Simulation summary

With CHGNet 0.3.0 (machine-learned potential), we obtain for O8 Sn1 W2 in Cmmm a bulk modulus B0 of 236 GPa. With LDA, we obtain for Al1 In1 N3 Y1 in I4mm (at p = 2.5 GPa) a mean atomic volume of 11.6 Å^3/atom.